Calculated properties

β-Si3N4(0001) with 6.0 NH2 and 6.0 NH per nm², reaction N-ZrCl3* + NH3 + NH3 → N-ZrCl2(NH2)* + NH3·HCl (co-reactant's ligand exchange; following N-H* + ZrCl4 → N-ZrCl3* + HCl; the grafted Zr is bonded to one N and three NH2 of the surface), 1.50 nm² cell
functional: transition-state theory on r2SCAN+rVV10
remark: this method missed its lab check on barriers; the products lie above the transition state
log10 of the rate constant in s⁻¹ from the adsorbed state at 100 °C: 1.6
log10 of the rate constant in s⁻¹ from the adsorbed state at 200 °C: 3.4
log10 of the rate constant in s⁻¹ from the adsorbed state at 300 °C: 4.6
log10 of the rate constant in s⁻¹ from the adsorbed state at 400 °C: 5.4

GaAs(110) terminated by one OH per top Ga and one H per top As, etch step *Ga + *OH + HCl(g) → *Ga-Cl + H2O(g) (HCl turning OH into H2O), lateral cell area of 1.35 nm²
functional: transition-state theory on rev-vdW-DF2//r2SCAN+rVV10
remark: not checked against measurements; a higher saddle may lie on the way; the saddle covers only a later part of the step; the surface is metastable, as it has a lower form
log₁₀ k at 25 °C (k in s⁻¹, from the initial state): 10.5
log₁₀ k at 250 °C (k in s⁻¹, from the initial state): 11.4
log₁₀ k at 600 °C (k in s⁻¹, from the initial state): 11.9

(001)-(2×1) surface of Ge, clean away from the reaction site, reaction BCl* → B* + Cl* (decomposition of an adsorbed fragment; the group's Cl moves to a surface Ge atom that is bonded to its site) bridging neighbouring atoms of two dimers in one row (Ge and Ge), 2.56 nm² slab cell
functional: transition-state theory on HSE06-D3(BJ)//r2SCAN+rVV10
remark: r2SCAN+rVV10 missed its lab check on barriers; the reference surface relaxed to a lower form; the surface rearranged as it relaxed
log10 k (k in s⁻¹) at 300 °C: -1.2
log10 k (k in s⁻¹) at 400 °C: 0.9
log10 k (k in s⁻¹) at 500 °C: 2.4

α-cristobalite SiO2(101) with 4.9 single silanols per nm², reaction O-H* + [Cu(iPr-amd)]2 → O-Cu2(iPr-amd)* + HiPr-amd (first ligand exchange; iPr-amd = N,N'-diisopropylacetamidinato), 1.63 nm² cell
functional: transition-state theory on HSE06-D3(BJ)//r2SCAN+rVV10
remark: r2SCAN+rVV10 missed its lab check on barriers; the products lie above the transition state
log10 of the rate constant (s⁻¹) for reaction from the adsorbed state at 100 °C: 6.4
log10 of the rate constant (s⁻¹) for reaction from the adsorbed state at 200 °C: 7.7
log10 of the rate constant (s⁻¹) for reaction from the adsorbed state at 300 °C: 8.5
log10 of the rate constant (s⁻¹) for reaction from the adsorbed state at 400 °C: 9.0

clean InAs(001)-β2(2×4), reaction PH2C(CH3)3(g) → PHC(CH3)3* + H* (dissociative adsorption; PHC(CH3)3 goes to the In atom and H to the As atom) at a threefold atom at the trench's edge and the dimer atom that it bears (bare In and bare As), 2.96 nm² cell
functional: transition-state theory on rev-vdW-DF2//r2SCAN+rVV10
remark: r2SCAN+rVV10 missed its lab check on barriers
log10 of the rate constant in s⁻¹ from the adsorbed state at 400 °C: 4.3
log10 of the rate constant in s⁻¹ from the adsorbed state at 550 °C: 5.9
log10 of the rate constant in s⁻¹ from the adsorbed state at 700 °C: 7.0

3C-SiC(001) (2×1), H-covered apart from the site, reaction CH3* + H* → CH2* + H2(g) (elimination from an adsorbed fragment; the group's H leaves with the other site's H) at the two atoms of one dimer (Si-CH3 and Si-H), 1.52 nm² slab cell
functional: transition-state theory on rev-vdW-DF2//r2SCAN+rVV10
remark: not checked against measurements; a spin crossing wasn't calculated
log10 k (k in s⁻¹) at 1100 °C: 3.0
log10 k (k in s⁻¹) at 1350 °C: 4.8
log10 k (k in s⁻¹) at 1600 °C: 6.1

pristine GaP(110), reaction GaCl3(g) → GaCl2* + Cl* (dissociative adsorption; GaCl2 goes to the P atom and Cl to the Ga atom) at two bonded surface atoms (bare Ga and bare P), periodic cell with a 1.25 nm² cross section
functional: transition-state theory on rev-vdW-DF2//r2SCAN+rVV10
remark: r2SCAN+rVV10 missed its lab check on barriers
log10 of the rate constant (s⁻¹) for reaction from the adsorbed state at 400 °C: 7.4
log10 of the rate constant (s⁻¹) for reaction from the adsorbed state at 550 °C: 8.5
log10 of the rate constant (s⁻¹) for reaction from the adsorbed state at 700 °C: 9.2

bare ZrN(100) surface, etch step *Zr + *NH2 + HF(g) → *Zr-F + NH3(g) (HF turning NH2 into NH3; once the site has reacted with 2 HF), lateral cell area of 1.36 nm²
functional: transition-state theory on rev-vdW-DF2//r2SCAN+rVV10
remark: not checked against measurements; the products lie above the transition state
log10 of the rate constant (s⁻¹) from the adsorbed state at 25 °C: 7.8
log10 of the rate constant (s⁻¹) from the adsorbed state at 250 °C: 10.3
log10 of the rate constant (s⁻¹) from the adsorbed state at 600 °C: 11.7

(-111) surface of monoclinic HfO₂, hydroxylated with 2.3 terminal and 2.3 bridging OH per nm², reaction O-H* + O-Mg(OH)* → (O)2Mg* + H2O (condensation; following O-H* + MgCp2 → O-Mg(C5H5)* + CpH and then O-Mg(C5H5)* + H2O → O-Mg(OH)* + CpH; the grafted Mg is bonded to two O and one OH of the surface), periodic cell with a 1.31 nm² cross section
functional: transition-state theory on r2SCAN+rVV10
remark: not checked against measurements; the products lie above the transition state
log₁₀ k at 100 °C (barrier crossing, k in s⁻¹): -4.8
log₁₀ k at 200 °C (barrier crossing, k in s⁻¹): -0.9
log₁₀ k at 300 °C (barrier crossing, k in s⁻¹): 1.7
log₁₀ k at 400 °C (barrier crossing, k in s⁻¹): 3.4

clean 2×1-reconstructed Si(001), reaction SiH3Cl(g) → SiH2Cl* + H* (dissociative adsorption) at facing atoms of two dimer rows (bare Si and bare Si), periodic cell with a 2.36 nm² cross section
functional: transition-state theory on HSE06-D3(BJ)//r2SCAN+rVV10
remark: r2SCAN+rVV10 missed its lab check on barriers
log10 of the rate constant (s⁻¹) for reaction from the adsorbed state at 1000 °C: 11.0

hydroxylated α-Al₂O₃(0001) with 15.3 bridging OH per nm², reaction O-H* + O-Ti(OH)3* → (O)2Ti(OH)2* + H2O (condensation; following O-H* + TiCl4 → O-TiCl3* + HCl and then O-TiCl3* + H2O → O-TiCl2(OH)* + HCl and then O-TiCl2(OH)* + H2O → O-TiCl(OH)2* + HCl and then O-TiCl(OH)2* + H2O → O-Ti(OH)3* + HCl; the grafted Ti is bonded to one O and two OH of the surface), periodic cell with a 1.37 nm² cross section
functional: transition-state theory on r2SCAN+rVV10
remark: not checked against measurements; the products lie above the transition state
log₁₀ k at 100 °C (barrier crossing, k in s⁻¹): 6.3
log₁₀ k at 200 °C (barrier crossing, k in s⁻¹): 7.7
log₁₀ k at 300 °C (barrier crossing, k in s⁻¹): 8.6
log₁₀ k at 400 °C (barrier crossing, k in s⁻¹): 9.2

wurtzite-phase ZnO(10-10) carrying 3.0 terminal OH/nm², 3.0 bridging OH/nm² and 3.0 H₂O/nm², reaction O-H* + Si2Cl6 → O-Si(SiCl3)Cl2* + HCl (first ligand exchange; SiCl3 = trichlorosilyl), 1.34 nm² slab cell
functional: transition-state theory on HSE06-D3(BJ)//r2SCAN+rVV10
remark: r2SCAN+rVV10 missed its lab check on barriers; a barrierless path may exist; a lower path may exist; a more strongly bound state lies off this path
log10 of the rate constant in s⁻¹ from the adsorbed state at 100 °C: 7.0
log10 of the rate constant in s⁻¹ from the adsorbed state at 200 °C: 8.2
log10 of the rate constant in s⁻¹ from the adsorbed state at 300 °C: 9.0
log10 of the rate constant in s⁻¹ from the adsorbed state at 400 °C: 9.6

AlN(10-10), with one NH2 on each top Al and one H on each top N, reaction N-H* + N-Ta(NH2)4* → (N)2Ta(NH2)3* + NH3 (condensation; following N-H* + TaCl5 → N-TaCl4* + HCl and then N-TaCl4* + NH3 → N-TaCl3(NH2)* + HCl and then N-TaCl3(NH2)* + NH3 → N-TaCl2(NH2)2* + HCl and then N-TaCl2(NH2)2* + NH3 → N-TaCl(NH2)3* + HCl and then N-TaCl(NH2)3* + NH3 → N-Ta(NH2)4* + HCl; the grafted Ta is bonded to one N of the surface), 0.93 nm² cell
functional: transition-state theory on rev-vdW-DF2//r2SCAN+rVV10
remark: not checked against measurements; a surface group had already gained or lost an atom, unlike in the equation; the products lie above the transition state; the starting fragment isn't quite the equation's
log10[k(100 °C)/s⁻¹], starting from an intermediate: 7.0
log10[k(200 °C)/s⁻¹], starting from an intermediate: 8.3
log10[k(300 °C)/s⁻¹], starting from an intermediate: 9.1
log10[k(400 °C)/s⁻¹], starting from an intermediate: 9.6

GaN(0001) with 0.75 ML OH and 0.25 ML H₂O on the uppermost Ga atoms (ML per top Ga), reaction O-H* + AlMe3 → O-AlMe2* + CH4 (first ligand exchange), 1.05 nm² slab cell
functional: transition-state theory on RPBE//r2SCAN+rVV10
remark: r2SCAN+rVV10 missed its lab check on barriers; other bonds change too; the polar slab has an unscreened field
log10 of the rate constant in s⁻¹ from the adsorbed state at 100 °C: 8.9

hydroxylated monoclinic ZrO2(-111), with 2.3 terminal OH, 2.3 bridging OH and 2.3 H2O per nm², reaction O-H* + AlMe2(OiPr) → O-AlMe(OiPr)* + CH4 (first ligand exchange), 1.33 nm² cell
functional: transition-state theory on ωB97M-V//r2SCAN+rVV10
remark: r2SCAN+rVV10 missed its lab check on barriers; other bonds change too
log10 of the rate constant in s⁻¹ from the adsorbed state at 100 °C: 4.1
log10 of the rate constant in s⁻¹ from the adsorbed state at 200 °C: 6.0
log10 of the rate constant in s⁻¹ from the adsorbed state at 300 °C: 7.2
log10 of the rate constant in s⁻¹ from the adsorbed state at 400 °C: 8.0

bare Co(0001), reaction TiCl3* → TiCl2* + Cl* (further dissociation; following TiCl4 → TiCl3* + Cl*; the grafted Ti is bonded to seven Co of the surface), 0.84 nm² cell
functional: transition-state theory on r2SCAN+rVV10
remark: not checked against measurements
log10 k (k in s⁻¹) at 100 °C: 6.0
log10 k (k in s⁻¹) at 200 °C: 7.4
log10 k (k in s⁻¹) at 300 °C: 8.3
log10 k (k in s⁻¹) at 400 °C: 9.0

clean Al(111), reaction F* + H* → HF (ligand's removal by adsorbed hydrogen; following HF → F* + H*), 1.10 nm² slab cell
functional: transition-state theory on r2SCAN+rVV10
remark: not checked against measurements
log10 k (k in s⁻¹) at 100 °C: -4.6
log10 k (k in s⁻¹) at 200 °C: -0.9
log10 k (k in s⁻¹) at 300 °C: 1.5
log10 k (k in s⁻¹) at 400 °C: 3.2

Ru(10-10) at a terrace loading of 1.1 O/nm², etch step *Ru + *O → RuO(g) (the Ru is an adatom, and takes O from the terrace), lateral cell area of 0.92 nm²
functional: transition-state theory on rev-vdW-DF2//r2SCAN+rVV10
remark: not checked against measurements; a structure isn't fully relaxed; its electronic state is in doubt; r2SCAN+rVV10's magnetism here may be an artefact; the products lie above the transition state
log10 k for crossing the barrier at 25 °C (k in s⁻¹): -0.7
log10 k for crossing the barrier at 250 °C (k in s⁻¹): 5.2
log10 k for crossing the barrier at 600 °C (k in s⁻¹): 8.3

hydroxylated anatase TiO2(001), with 4.7 terminal OH per nm², reaction (O)2Ti(NMe2)2* + H2O → (O)2Ti(NMe2)(OH)* + HNMe2 (co-reactant's ligand exchange; following O-H* + Ti(NMe2)4 → O-Ti(NMe2)3* + HNMe2 and then O-H* + O-Ti(NMe2)3* → (O)2Ti(NMe2)2* + HNMe2; the grafted Ti is bonded to two O of the surface), 1.28 nm² cell
functional: transition-state theory on HSE06-D3(BJ)//r2SCAN+rVV10
remark: r2SCAN+rVV10 missed its lab check on barriers; other bonds change too; the starting fragment isn't quite the equation's
log10 of the rate constant in s⁻¹ from the adsorbed state at 100 °C: 1.1
log10 of the rate constant in s⁻¹ from the adsorbed state at 200 °C: 3.4
log10 of the rate constant in s⁻¹ from the adsorbed state at 300 °C: 4.9
log10 of the rate constant in s⁻¹ from the adsorbed state at 400 °C: 6.0

β-ZrF4(100), ligand transfer F* + GaCl3 → Cl* + GaFCl2, which hands Cl to a top Zr atom (originally bonded to 6 F), 1.54 nm² cell
functional: transition-state theory on ωB97M-V//r2SCAN+rVV10
remark: r2SCAN+rVV10 missed its lab check on barriers; a higher saddle may lie on the way; the products lie above the transition state
log10 of the rate constant (s⁻¹) from the adsorbed state at 150 °C: 6.3
log10 of the rate constant (s⁻¹) from the adsorbed state at 250 °C: 7.4
log10 of the rate constant (s⁻¹) from the adsorbed state at 350 °C: 8.1

clean (110) surface of InP, reaction Bi (adatom) + P (top layer) → Bi (top layer) + P (adatom) (an adatom's exchange into the top layer), 1.47 nm² slab cell
functional: transition-state theory on r2SCAN+rVV10
remark: not checked against measurements
log10 k (k in s⁻¹) at 400 °C: 4.1
log10 k (k in s⁻¹) at 550 °C: 5.7
log10 k (k in s⁻¹) at 700 °C: 6.8

monoclinic-phase WO₃(001) with no adsorbates, reaction WF6 → WF5* + F* (dissociative adsorption), 1.08 nm² slab cell
functional: transition-state theory on r2SCAN+rVV10
remark: this method missed its lab check on barriers
log10 of the rate constant in s⁻¹ from the adsorbed state at 300 °C: 7.3
log10 of the rate constant in s⁻¹ from the adsorbed state at 400 °C: 7.8